Relaxed structures from a DFT study of a vacancy of O in ZrSiO4 (I41/amd)

They can include metastable forms and reference structures, such as a clean host or a free molecule. Learned potentials proposed many of the starting structures, and made any amorphous part.

A periodic cell (O119Si30Zr30), relaxed in HSE06:
179
Lattice="-9.9342 3.3114 -8.982 3.3114 9.9342 8.982 9.9342 -3.3114 -8.982" pbc="T T T"
O -0.006 0.438 -16.795
Si -0.003 1.655 -15.719
O -1.218 1.651 -14.642
O 1.213 1.657 -14.642
Zr -3.312 1.629 -14.211
O 3.307 -0.44 -13.803
O 0.001 3.752 -13.139
Zr -0.002 1.657 -12.725
O -4.525 1.647 -12.31
O -2.096 1.648 -12.309
O 2.093 1.659 -12.304
O 2.098 4.968 -11.638
Zr 6.619 -1.653 -11.23
Si -3.311 1.648 -11.231
Si 3.307 1.658 -11.225
Zr 0.004 4.976 -11.215
O -0.005 0.448 -10.81
O -6.62 2.87 -10.81
O -0.001 2.883 -10.797
O -3.308 2.867 -10.154
O 3.314 7.066 -10.151
O 3.307 0.443 -10.149
O 3.307 2.873 -10.147
Si -0.001 1.661 -9.729
Si 6.623 1.656 -9.729
Zr -3.308 4.965 -9.725
Zr 3.321 4.97 -9.727
O 5.404 -1.647 -9.314
O 7.836 -1.649 -9.313
O -5.405 4.967 -9.31
O -1.21 5.006 -9.279
O 1.217 5.007 -9.28
O 5.412 4.965 -9.31
O 5.407 1.655 -8.653
O 1.217 8.281 -8.658
O -1.214 1.662 -8.65
O 1.214 1.66 -8.65
Si 6.619 -1.639 -8.238
Zr -3.312 1.648 -8.235
Zr 3.313 1.656 -8.231
Si -6.622 4.967 -8.233
Si 0.004 5.003 -8.199
Zr 3.314 8.277 -8.236
O 3.309 -0.441 -7.814
O -3.304 3.752 -7.81
O 3.307 3.754 -7.808
O -3.318 6.183 -7.811
O 3.322 6.185 -7.811
O 6.621 -0.435 -7.152
O -6.623 3.752 -7.156
O 6.63 3.751 -7.157
O -6.621 6.182 -7.154
O 6.628 6.181 -7.159
O 0.003 3.772 -7.138
O 0.002 6.202 -7.07
Zr -0.001 1.657 -6.741
Zr 6.626 1.652 -6.73
Si -3.309 4.968 -6.733
Si 3.312 4.971 -6.733
Zr 0 8.319 -6.744
O -4.527 1.658 -6.318
O -2.094 1.66 -6.315
O 2.094 1.659 -6.315
O 4.527 1.657 -6.316
O 8.722 1.655 -6.314
O -4.523 8.283 -6.32
O -2.089 8.256 -6.313
O 2.089 8.257 -6.312
O 4.523 8.284 -6.321
O -4.525 4.962 -5.656
O -2.091 4.984 -5.653
O 2.094 4.986 -5.653
O 4.528 4.963 -5.657
O 8.722 4.967 -5.664
Si -3.312 1.659 -5.241
Si 3.312 1.656 -5.239
Si 9.936 1.655 -5.235
Zr -6.625 4.967 -5.239
Zr 0.001 4.956 -5.219
Zr 6.629 4.964 -5.243
Si -3.309 8.276 -5.241
Si 3.309 8.278 -5.24
O 0.001 0.447 -4.825
O 6.628 0.43 -4.814
O 0.001 2.88 -4.815
O 6.629 2.865 -4.816
O -6.622 7.065 -4.817
O 6.619 7.062 -4.822
O 0 9.429 -4.835
O 3.313 0.44 -4.163
O -3.309 2.875 -4.164
O 3.309 2.873 -4.162
O 9.937 2.871 -4.158
O -3.32 7.059 -4.166
O 3.32 7.06 -4.166
O -3.309 9.493 -4.167
O 3.308 9.495 -4.166
Si 0 8.081 -3.848
Si 6.629 1.647 -3.739
Si 0 1.656 -3.741
Zr -3.321 4.97 -3.739
Zr 3.322 4.969 -3.74
Zr 9.936 4.969 -3.75
Si -6.62 8.28 -3.737
Si 6.615 8.278 -3.743
O -5.412 4.967 -3.321
O -1.21 4.983 -3.331
O 1.211 4.983 -3.331
O 5.412 4.963 -3.324
O 7.841 4.967 -3.325
O -1.216 1.656 -2.667
O 1.217 1.655 -2.667
O 5.411 1.654 -2.663
O 7.843 1.652 -2.654
O -1.208 8.232 -2.694
O 1.207 8.232 -2.694
O -5.403 8.28 -2.663
O 5.401 8.278 -2.666
O 7.834 8.28 -2.668
Zr -3.285 8.276 -2.255
Zr 3.284 8.278 -2.255
Zr 3.315 1.654 -2.246
Si 0.001 4.969 -2.245
Si 6.627 4.965 -2.246
O -3.309 3.753 -1.828
O 3.309 3.751 -1.827
O 9.936 3.759 -1.83
O -3.313 6.179 -1.827
O 3.313 6.179 -1.828
O 9.934 6.189 -1.828
O -3.307 10.374 -1.83
O 0.001 3.747 -1.178
O 6.624 3.75 -1.168
O 0.001 6.172 -1.161
O 6.624 6.181 -1.17
O 0.001 10.37 -1.173
Si 9.935 4.974 -0.753
Zr 0 8.274 -0.795
Zr 6.613 8.279 -0.753
Si -3.309 11.588 -0.751
Zr 0 1.656 -0.749
Si 3.311 4.966 -0.748
O 2.097 1.655 -0.329
O -2.09 8.279 -0.337
O 2.09 8.281 -0.339
O 4.522 8.279 -0.33
O -2.096 4.964 0.33
O 2.097 4.964 0.33
O 4.527 4.966 0.328
O 8.72 4.969 0.324
O -4.525 11.589 0.326
O -2.095 11.591 0.327
Zr 6.621 4.965 0.746
Si -3.304 8.277 0.744
Si 3.305 8.28 0.743
Zr 0 4.972 0.751
O -0.001 2.87 1.166
O 0.001 7.061 1.163
O 6.626 7.06 1.168
O 0.001 9.497 1.163
O 3.305 7.065 1.823
O 9.932 7.076 1.82
O 3.306 9.496 1.822
Zr 3.311 4.968 2.247
Si 0.002 8.279 2.234
Si 6.623 8.277 2.244
Zr -3.312 11.589 2.245
O 1.217 4.966 2.668
O 1.215 8.28 3.318
O 5.407 8.278 3.32
O 7.839 8.273 3.321
Zr 3.31 8.279 3.739
O 3.31 6.183 4.164
O -0.001 10.377 4.817
Zr 6.623 8.275 5.237
O 2.097 8.282 5.657
O 4.527 8.281 5.657
Si 3.313 8.281 6.734
O 3.313 9.496 7.812

A periodic cell (O119Si30Zr30, charge -1, net moment 1 μB), relaxed in HSE06:
179
Lattice="-9.9342 3.3114 -8.982 3.3114 9.9342 8.982 9.9342 -3.3114 -8.982" pbc="T T T"
O 0.077 0.426 -16.823
Si 0.013 1.628 -15.729
O -1.209 1.62 -14.652
O 1.217 1.656 -14.636
Zr -3.317 1.643 -14.222
O 3.317 -0.432 -13.768
O -0.007 3.747 -13.148
Zr -0.005 1.646 -12.723
O -4.533 1.668 -12.304
O -2.102 1.656 -12.297
O 2.093 1.664 -12.298
O 2.092 4.951 -11.659
Zr 6.628 -1.66 -11.224
Si -3.327 1.658 -11.225
Si 3.309 1.659 -11.223
Zr 0.001 4.972 -11.228
O -0.011 0.442 -10.802
O -6.667 2.868 -10.801
O -0.01 2.873 -10.806
O 3.318 7.035 -10.219
O 3.31 0.444 -10.145
O -3.333 2.87 -10.144
O 3.306 2.871 -10.142
Si -0.023 1.659 -9.727
Si 6.622 1.662 -9.731
Zr -3.315 4.968 -9.727
Zr 3.311 4.971 -9.738
O 5.415 -1.653 -9.308
O 7.845 -1.654 -9.308
O -5.405 4.96 -9.304
O -1.215 4.967 -9.313
O 1.218 4.97 -9.311
O 5.41 4.962 -9.315
O -1.243 1.658 -8.655
O 1.199 1.657 -8.653
O 5.405 1.662 -8.652
O 1.252 8.278 -8.624
Zr 3.684 8.279 -8.368
Si 6.629 -1.652 -8.231
Zr -3.379 1.654 -8.247
Zr 3.303 1.664 -8.23
Si -6.624 4.963 -8.232
Si 0.001 4.968 -8.235
O 3.314 -0.435 -7.812
O -3.324 3.748 -7.813
O 3.304 3.763 -7.81
O -3.309 6.177 -7.812
O 3.389 6.197 -7.841
O 6.629 -0.432 -7.16
O 0.001 3.749 -7.163
O 6.623 3.75 -7.155
O -6.619 6.18 -7.158
O -0.009 6.173 -7.151
O -6.653 3.752 -7.149
O 6.591 6.179 -7.148
Zr 0.068 8.28 -6.755
Zr -0.015 1.66 -6.743
Zr 6.622 1.655 -6.736
Si -3.314 4.963 -6.734
Si 3.326 4.995 -6.747
O -4.514 1.655 -6.325
O -2.096 1.657 -6.319
O 2.093 1.655 -6.321
O 4.524 1.658 -6.318
O 8.72 1.656 -6.319
O -4.517 8.282 -6.313
O -2.086 8.282 -6.331
O 4.533 8.277 -6.305
O 2.01 8.277 -6.161
O -4.532 4.965 -5.659
O -2.1 4.957 -5.657
O 2.104 5.004 -5.674
O 4.53 4.965 -5.654
O 8.712 4.968 -5.661
Si -3.304 1.658 -5.24
Si 3.307 1.658 -5.24
Si 9.936 1.651 -5.241
Zr -6.628 4.965 -5.235
Zr 0.002 4.981 -5.245
Zr 6.62 4.966 -5.232
Si -3.291 8.282 -5.245
Si 3.303 8.276 -5.234
O -0.004 0.447 -4.824
O 6.626 0.439 -4.821
O 0.001 2.879 -4.83
O 6.623 2.869 -4.817
O -0.042 7.049 -4.797
O -6.622 7.059 -4.828
O 6.629 7.053 -4.786
O -0.041 9.509 -4.797
O 3.31 0.441 -4.164
O -3.317 2.873 -4.161
O 3.309 2.874 -4.168
O 9.933 2.869 -4.165
O -3.299 7.065 -4.167
O -3.299 9.497 -4.164
O 3.353 7.062 -4.14
O 3.352 9.492 -4.141
Si 0 1.667 -3.751
Si 6.623 1.652 -3.741
Zr -3.309 4.975 -3.737
Zr 3.316 4.968 -3.739
Zr 9.938 4.967 -3.735
Si -6.623 8.272 -3.748
Si -0.01 8.279 -3.744
Si 6.628 8.278 -3.723
O -5.408 4.975 -3.316
O -1.216 4.956 -3.317
O 1.219 4.966 -3.324
O 5.413 4.958 -3.315
O 7.844 4.96 -3.315
O -1.218 1.675 -2.676
O 1.215 1.678 -2.675
O 5.408 1.652 -2.664
O 7.838 1.654 -2.664
O -5.407 8.259 -2.675
O 1.215 8.28 -2.672
O 7.846 8.277 -2.65
O -1.214 8.28 -2.647
O 5.419 8.279 -2.64
Zr 3.308 1.627 -2.244
Si 0.004 4.965 -2.246
Si 6.63 4.964 -2.238
Zr -3.312 8.309 -2.242
Zr 3.316 8.276 -2.248
O 3.319 3.746 -1.824
O -3.313 3.754 -1.822
O 9.962 3.754 -1.826
O -3.309 6.187 -1.826
O 3.314 6.178 -1.817
O 9.964 6.179 -1.826
O -3.355 10.38 -1.819
O 6.627 3.747 -1.164
O 0.005 3.753 -1.164
O 0.005 6.18 -1.168
O 6.629 6.182 -1.164
O -0.024 10.378 -1.164
Zr 0.002 1.653 -0.757
Zr -0.005 8.277 -0.752
Si 3.322 4.958 -0.745
Si 9.993 4.967 -0.727
Zr 6.627 8.279 -0.738
Si -3.566 11.591 -0.666
O 2.1 1.66 -0.334
O -2.096 8.282 -0.318
O 2.091 8.278 -0.33
O 4.525 8.28 -0.324
O -2.095 4.969 0.329
O 2.103 4.959 0.331
O 4.537 4.964 0.333
O 8.733 4.967 0.307
O -2.22 11.59 0.334
Si 3.306 8.278 0.746
Zr 0.004 4.96 0.75
Zr 6.657 4.968 0.756
Si -3.316 8.279 0.752
O -0.007 2.861 1.173
O -0.002 7.061 1.168
O 6.63 7.07 1.169
O -0.015 9.494 1.165
O 3.307 7.061 1.821
O 9.93 7.076 1.833
O 3.305 9.494 1.822
Zr 3.325 4.964 2.242
Si -0.007 8.278 2.243
Si 6.626 8.284 2.251
Zr -3.306 11.588 2.285
O 1.217 4.962 2.664
O 1.21 8.28 3.315
O 5.404 8.279 3.314
O 7.84 8.29 3.325
Zr 3.314 8.28 3.731
O 3.311 6.177 4.157
O -0.002 10.376 4.819
Zr 6.62 8.279 5.276
O 2.095 8.278 5.635
O 4.519 8.279 5.621
Si 3.314 8.279 6.706
O 3.318 9.523 7.745
